Simulation summary

Crystal  Case  Method  Remark  Result
β-Si3N4(0001) with 6.0 NH2 and 6.0 NH per nm²  band of the rock of CH2 bonded to C and Si (mixed with the rock of CH2 bonded to two C; one mode per cell) at the reacting site after the step N-H* + Si(nPr)(OMe)3 → N-Si(nPr)(OMe)2* + MeOH, 1.5 nm² cell  PBEsol  not checked against measurements; the product may have lower forms  infrared intensity (per cell, field normal to the surface) 1.5 km/mol
α-cristobalite SiO2(101) with 4.9 single silanols per nm²  band of the bend of OH bonded to Si (mixed with the motion of the slab's own bonds; Si-O stretch of OH bonded to Si; the lower in wavenumber of 2 such; 2 modes per cell) at the reacting site before the step O-HfCl3* + HCOOH → O-HfCl2(O2CH)* + HCl (earlier: HfCl4 binds at O-H and loses Cl as HCl), 1.6 nm² cell  r²SCAN+rVV10  not checked against measurements; less sure, as it couples to atoms that were held  infrared intensity (per cell, field normal to the surface) 110 km/mol
amorphous InGaZnO4 surface with 6.9 OH groups per nm²  band of the O-H stretch of hydrogen-bonded OH bonded to Ga and In (one mode per cell) at the reacting site before the step O-SiH3* + H2O → O-SiH2(OH)* + H2 (earlier: SiH3(NiPr2) binds at O-H and loses NiPr2 as HNiPr2), 1.2 nm² cell  PBEsol  not checked against measurements; one small patch, and a learned potential made the glass  infrared intensity (per cell, field normal to the surface) 9.7 km/mol
uncovered (110) face of molybdenum  band of the skeletal bend at B bonded to two F and Mo (the lower in wavenumber of 2 such; one mode per cell) at the reacting site before the step F* + BF2* → BF3 (earlier: BF3 dissociates at its bond to F), 1.1 nm² cell  PBEsol  not checked against measurements  infrared intensity (per cell, field normal to the surface) 0.1 km/mol
hydroxylated monoclinic HfO2(-111), with 2.3 terminal OH and 2.3 bridging OH per nm²  band of the O-H stretch of hydrogen-bonded OH bonded to two Hf (one mode per cell) at the reacting site before the step O-H* + AlEt3 → O-AlEt2* + C2H6, 1.3 nm² cell  r²SCAN+rVV10  not checked against measurements  infrared intensity (per cell, field normal to the surface) 38 km/mol
otherwise H-terminated Si(110)  band of the Si-Si stretch of SiH3 bonded to Si (mixed with the motion of the slab's own bonds; one mode per cell) at the reacting site after the step Si2H6(g) → SiH3* + SiH3* (at two bonded surface atoms (bare Si and bare Ge)), 1.3 nm² cell  PBEsol  not checked against measurements; the product may have lower forms; less sure, as it couples to atoms that were held; rough, from few k-points  infrared intensity (per cell, summed over both in-plane directions) 13 km/mol
hydroxyl-covered wurtzite-type ZnO(0001) with 5.6 bridged OH groups per nm²  band of the Zn-O stretch of O bonded to Hf and Zn (mixed with the Zn-O stretch of OH bonded to Hf and Zn; one mode per cell) at the reacting site after the step O-H* + HfCl4 → O-HfCl3* + HCl, 1.1 nm² cell  rev-vdW-DF2  not checked against measurements; the slab has an unscreened polarization field; the product may have lower forms  infrared intensity (per cell, field normal to the surface) 19 km/mol
GaAs(110) fully covered with Ga–OH and As–H groups (one adsorbate per top-layer Ga or As)  band of the bend of OH bonded to Ga (the lower in wavenumber of 2 such; 2 modes per cell) at the reacting site after the step O-H* + MoO2Cl2 → O-MoO2Cl* + HCl, 1.4 nm² cell  rev-vdW-DF2  not checked against measurements; the product may have lower forms  infrared intensity (per cell, field normal to the surface) 5.7 km/mol
OH-terminated α-Al2O3(0001) with 15.3 bridging OH nm⁻²  band of the antisymmetric Hf-O stretch of OH bonded to Hf (the lower in wavenumber of 2 such; one mode per cell) at the reacting site before the step O-H* + O-Hf(OH)3* → (O)2Hf(OH)2* + H2O (earlier: HfCl4 binds at O-H and loses Cl as HCl, then H2O replaces the grafted group's Cl with OH, releasing HCl (three times)), 1.4 nm² cell  r²SCAN+rVV10  not checked against measurements; less sure, as it couples to atoms that were held  infrared intensity (per cell, field normal to the surface) 6.4 km/mol
bare Ru(0001)  band of the antisymmetric Ru-O stretch of O bonded to C and three Ru (mixed with the skeletal bend at Ru bonded to O and 9 Ru; 2 modes per cell) at the reacting site before the step OMe* → H2C=O* + H* (earlier: OMe is adsorbed alone), 1.0 nm² cell  PBEsol  not checked against measurements  infrared intensity (per cell, field normal to the surface) 0.2 km/mol
uncovered (110) face of tungsten  band of the antisymmetric N-C stretch of CH3 bonded to N (mixed with the rock of CH3 bonded to N; the higher in wavenumber of 2 such; one mode per cell) at the reacting site after the step SiMe3(NMe2) → SiMe3* + NMe2*, 1.1 nm² cell  r²SCAN+rVV10  not checked against measurements; the product may have lower forms  infrared intensity (per cell, field normal to the surface) 0.0 km/mol
H–Ge(100)(2×1) with one Ge–H bond per dimer atom  band of the C-H stretch of CH3 bonded to N (the lower in wavenumber of 2 such; one mode per cell) at the reacting site after the step Ge-H* + Hf(NEtMe)4 → Ge-NEtMe* + HfH(NEtMe)3, 1.3 nm² cell  rev-vdW-DF2  not checked against measurements; the product may have lower forms  infrared intensity (per cell, field normal to the surface) 11 km/mol
uncovered (111) face of copper  band of the S-C stretch of CH2 bonded to C and S (one mode per cell) at the reacting site after the step EtSH → SEt* + H* (EtSH dissociates at a bond to H), 0.9 nm² cell  PBEsol  not checked against measurements; the product may have lower forms  infrared intensity (per cell, field normal to the surface) 0.2 km/mol
hydroxylated MgO(111), with 13.1 bridging OH per nm²  band of the symmetric Hf-N stretch of N bonded to two C and Hf (one mode per cell) at the reacting site after the step O-H* + Hf(NMe2)4 → O-Hf(NMe2)3* + HNMe2, 0.9 nm² cell  PBEsol  not checked against measurements; the product may have lower forms; less sure, as it couples to atoms that were held; rough, from few k-points  infrared intensity (per cell, summed over both in-plane directions) 47 km/mol